Si-I, complex formed by Sn at a substitutional site and the C interstitial (Sn_Si–C_i), charge -1, spin 1/2, about Cs symmetry, nucleus: Si with 1 C at 1.79 Å and 3 Si at 2.32 to 2.41 Å, 3.1 Å from the atom with the most spin / hybrid DFT (HSE06) (remark: probably depends on the cell's size; the isotropic part lacks core polarization) / isotropic ²⁹Si hyperfine coupling a -53.8 MHz / axial ²⁹Si hyperfine coupling b (A∥ = a + 2b) -0.72 MHz